DFT (PBEsol) predicts that MgZnS2 (#160) has a mass per unit volume of 3.062 g/cm³, an average nearest-neighbor distance of 2.352 angstrom, a lattice constant a of 3.887 angstrom, a length of lattice vector c of 19.13 angstrom and a mean bond length between the S site and its 4 nearest neighbours of 2.384 angstrom. DFT (PBEsol) predicts that BaCaHf2O6 (#6) has a mass per unit volume of 7.475 g/cm³, an average nearest-neighbor distance of 2.149 angstrom, a lattice constant a of 4.144 angstrom, a lattice parameter b of 5.814 angstrom, a length of lattice vector c of 5.813 angstrom and a conventional unit cell angle β of 90.60 deg. When Ni3Mn (Pm-3m) is measured, a = 3.59 Å (L1_2). DFT (PBE) predicts that L12 Ni3Mn has a mass per unit volume of 8.466 g/cm³, an average nearest-neighbor distance of 2.521 angstrom, a lattice constant a of 3.565 angstrom and a mean bond length between the Mn site and its 12 nearest neighbours of 2.521 angstrom. DFT (PBEsol) gives Si7C (#8) a mass per unit volume of 2.515 g/cm³, an average nearest-neighbor distance of 2.135 angstrom, a lattice constant a of 13.59 angstrom, a lattice parameter b of 3.625 angstrom, a length of lattice vector c of 6.296 angstrom and a conventional unit cell angle β of 117.4 deg. DFT (PBEsol) gives InGa2N3 (#119) a mass per unit volume of 6.488 g/cm³, an average nearest-neighbor distance of 1.990 angstrom, a lattice constant a of 3.283 angstrom, a length of lattice vector c of 14.08 angstrom and a mean bond length between the N site and its 4 nearest neighbours of 2.020 angstrom. DFT (PBEsol) gives Hf3Co3Ge2Si (#174) a mass per unit volume of 11.32 g/cm³, an average nearest-neighbor distance of 2.488 angstrom, a lattice constant a of 6.260 angstrom, a length of lattice vector c of 3.829 angstrom and a mean bond length between the Hf site and its 15 nearest neighbours of 2.930 angstrom. DFT (PBE) predicts that SnSi3O8 (Cmmm) has a mass per unit volume of 5.027 g/cm³, an average nearest-neighbor distance of 1.821 angstrom, a lattice constant a of 6.094 angstrom, a lattice parameter b of 6.290 angstrom, a length of lattice vector c of 5.704 angstrom and a mean bond length between the Sn site and its 6 nearest neighbours of 2.025 angstrom. DFT (PBEsol) gives WMo (#65) a mass per unit volume of 14.97 g/cm³, an average nearest-neighbor distance of 2.716 angstrom, a lattice constant a of 3.144 angstrom, a lattice parameter b of 4.456 angstrom, a length of lattice vector c of 4.430 angstrom and a shortest W nearest-neighbor distance of 2.716 angstrom. DFT (PBEsol) predicts that Co5N8 (#216) has a mass per unit volume of 5.473 g/cm³, an average nearest-neighbor distance of 1.814 angstrom, a lattice constant a of 7.903 angstrom and an average distance from the N site to the atoms in its nearest-neighbour shell of 1.871 angstrom. DFT (PBE) predicts that Co2ZrWO8 (#38) (remark: not the ground state) has a mass per unit volume of 5.120 g/cm³, an average nearest-neighbor distance of 1.834 angstrom, a lattice constant a of 6.642 angstrom, a lattice parameter b of 5.952 angstrom, a length of lattice vector c of 8.548 angstrom and a mean bond length between the Co site and its 6 nearest neighbours of 2.092 angstrom. DFT (PBE) predicts that KLi7O4 (P-43m) has a mass per unit volume of 2.048 g/cm³, an average nearest-neighbor distance of 2.090 angstrom, a lattice constant a of 4.973 angstrom and a mean bond length between the K site and its 10 nearest neighbours of 2.434 angstrom. DFT (PBEsol) gives GdLaNi4 (#216) a mass per unit volume of 9.612 g/cm³, an average nearest-neighbor distance of 2.669 angstrom, a lattice constant a of 7.159 angstrom and a mean bond length between the Ni site and its 6 nearest neighbours of 2.531 angstrom. When Cu (Fm-3m) is measured, the density is 8.96 g/cm³ (fc cubic, 293 K). DFT (PBE) predicts that Cu (remark: doubtful) has a mass per unit volume of 8.811 g/cm³. DFT (r2SCAN) gives Ti3Ga (#123) a mass per unit volume of 5.367 g/cm³, an average nearest-neighbor distance of 2.766 angstrom, a lattice constant a of 3.167 angstrom, a length of lattice vector c of 6.581 angstrom and a mean bond length between the Ti site and its 14 nearest neighbours of 2.968 angstrom. DFT (PBE) gives AuCuBr2 (#156) a mass per unit volume of 6.512 g/cm³, an average nearest-neighbor distance of 2.483 angstrom, a lattice constant a of 4.114 angstrom, a length of lattice vector c of 7.312 angstrom and an average distance from the Br site to the atoms in its nearest-neighbour shell of 2.516 angstrom. Experimentally, CuO (C2/c) has a density of 6.45 g/cm³ (298 K). DFT (PBE) gives NaCl-type CuO (remark: doubtful) a mass per unit volume of 6.903 g/cm³, an average nearest-neighbor distance of 2.123 angstrom, a lattice constant a of 4.246 angstrom and a mean bond length between the Cu site and its 6 nearest neighbours of 2.123 angstrom. In experiments on MoC (fcc, Fm-3m) at ambient pressure, the density is 9.15 g/cm³. DFT (PBE) gives rock-salt MoC (at 10 GPa) a mass per unit volume of 8.844 g/cm³, an average nearest-neighbor distance of 2.164 angstrom and a shortest Mo nearest-neighbor distance of 2.164 angstrom. DFT (PBE) gives PbFe2SnO6 (#123) a mass per unit volume of 7.716 g/cm³, an average nearest-neighbor distance of 2.081 angstrom, a lattice constant a of 3.858 angstrom, a length of lattice vector c of 7.715 angstrom and a mean bond length between the Fe site and its 6 nearest neighbours of 1.929 angstrom. rev-vdW-DF2 predicts that GeBi3InTe7 (#156) has a mass per unit volume of 7.234 g/cm³, an average nearest-neighbor distance of 3.042 angstrom, a lattice constant a of 4.360 angstrom, a length of lattice vector c of 23.81 angstrom and a mean bond length between the In site and its 6 nearest neighbours of 3.048 angstrom. DFT (PBE) predicts that TlIn (Fd-3m) has a mass per unit volume of 9.171 g/cm³, an average nearest-neighbor distance of 3.444 angstrom and a lattice constant a of 9.742 angstrom. DFT-LDA gives TiNi5 (#216) a mass per unit volume of 8.627 g/cm³, an average nearest-neighbor distance of 2.388 angstrom, a lattice constant a of 6.405 angstrom and a mean bond length between the Ti site and its 16 nearest neighbours of 2.686 angstrom. DFT (PBE) gives HfTiC2 (Pmmn) a mass per unit volume of 9.059 g/cm³, an average nearest-neighbor distance of 2.217 angstrom, a lattice constant a of 3.186 angstrom, a lattice parameter b of 4.526 angstrom, a length of lattice vector c of 6.364 angstrom and a mean bond length between the C site and its 9 nearest neighbours of 2.545 angstrom. DFT (PBE) gives PtCo3CuAl3 (#99) a mass per unit volume of 8.775 g/cm³, an average nearest-neighbor distance of 2.479 angstrom, a lattice constant a of 2.892 angstrom, a length of lattice vector c of 11.69 angstrom and a mean bond length between the Co site and its 14 nearest neighbours of 2.654 angstrom. DFT (PBE) predicts that Ga3AlN3Sb (#156) has a mass per unit volume of 5.257 g/cm³, an average nearest-neighbor distance of 2.056 angstrom, a lattice constant a of 3.180 angstrom, a length of lattice vector c of 14.42 angstrom and a mean bond length between the Sb site and its 4 nearest neighbours of 3.080 angstrom. DFT (PBEsol) gives TiPtNi (#44) a mass per unit volume of 12.39 g/cm³, an average nearest-neighbor distance of 2.612 angstrom, a lattice constant a of 2.798 angstrom, a lattice parameter b of 3.538 angstrom, a length of lattice vector c of 8.169 angstrom and a mean bond length between the Ti site and its 12 nearest neighbours of 2.673 angstrom. Measurements on Si (phase not stated) find a density of 2.33 g/cm³ (p+ diffused layer). DFT (PBE) predicts that Si-XII has a mass per unit volume of 2.561 g/cm³, an average nearest-neighbor distance of 2.366 angstrom, a lattice constant a of 9.442 angstrom, a length of lattice vector c of 5.660 angstrom and a mean bond length between the Si site and its 4 nearest neighbours of 2.383 angstrom. DFT (r2SCAN) gives GaAlSb2 (#156) a mass per unit volume of 4.833 g/cm³, an average nearest-neighbor distance of 2.665 angstrom, a lattice constant a of 4.344 angstrom, a length of lattice vector c of 28.62 angstrom and a mean bond length between the Sb site and its 4 nearest neighbours of 2.668 angstrom. DFT (PBEsol) predicts that AsGa2Al3N6 (Cm) (remark: doubtful: the cell's symmetry or starting geometry may have kept it from a lower structure) has a mass per unit volume of 4.572 g/cm³, an average nearest-neighbor distance of 1.914 angstrom, a lattice constant a of 5.611 angstrom, a lattice parameter b of 9.639 angstrom, a length of lattice vector c of 5.095 angstrom and a conventional unit cell angle β of 90.35 deg. Measurements on BN (P63mc) find a density of 3.49 g/cm³ (wurtzite, calculated from X-ray data) and a = 2.55 Å (wurtzite, 300 K). rVV10 gives w-BN (P63mc) a mass per unit volume of 3.413 g/cm³, an average nearest-neighbor distance of 1.573 angstrom, a lattice constant a of 2.564 angstrom, a length of lattice vector c of 4.242 angstrom and a shortest B nearest-neighbor distance of 1.573 angstrom. rev-vdW-DF2 gives Sb2Ga3N3As2 (#160) a mass per unit volume of 6.313 g/cm³, an average nearest-neighbor distance of 2.108 angstrom, a lattice constant a of 3.185 angstrom, a length of lattice vector c of 57.90 angstrom and an average distance from the Sb site to the atoms in its nearest-neighbour shell of 2.175 angstrom. DFT (PBE) gives CaCu2ZrSn2 (R3m) a mass per unit volume of 6.293 g/cm³, an average nearest-neighbor distance of 2.700 angstrom, a lattice constant a of 4.479 angstrom, a length of lattice vector c of 22.59 angstrom and a mean bond length between the Cu site and its 8 nearest neighbours of 2.771 angstrom. Measurements on RuSi (P213) find a density of 8.3 g/cm³ (cubic, T^4) and a = 4.73 Å (FeSi type (B20)). DFT (PBE) predicts that B20 RuSi has a mass per unit volume of 8.082 g/cm³, an average nearest-neighbor distance of 2.394 angstrom, a lattice constant a of 4.735 angstrom and a mean bond length between the Ru site and its 7 nearest neighbours of 2.545 angstrom.